Computed values

Within DD-RSH-CAM, an Al-on-Sb substitution in antimonselite (diantimony triselenide) (Wyckoff position 4c, coordinated by 5 Se at an average distance of 2.84 Å) is found to have an Al–Se nearest-neighbour bond length for charge 0 of 2.37 angstrom and a magnitude of the Al displacement from its lattice site for defect charge 0 of 0.63 angstrom. Within DD-RSH-CAM, Al on Bi's site in rhombohedral Bi2Se3 (R-3m) is found to have an Al–Se nearest-neighbour bond length for charge 0 of 2.56 angstrom and a magnitude of the Al displacement from its lattice site for defect charge 0 of 0.23 angstrom.